Calculated properties

Compound, Space group, System, Theory, Energy of cleavage [J/m^2]
GeIn2Te4, R3m, "nanosheet, 1L", r²SCAN+rVV10, 0.31